DFT results

VCo₃Ga₄ (No. 123)
functional: PBEsol+SOC
electronic DOS in a window of about ±0.2 eV centered on the Fermi energy: 0.601 states/eV per atom

Zr3Ga (Pm-3m)
functional: SCAN+rVV10
electronic DOS in a window of about ±0.2 eV centered on the Fermi energy: 0.698 states/eV per atom
⟨v_F⟩: 3.710 10⁵ m/s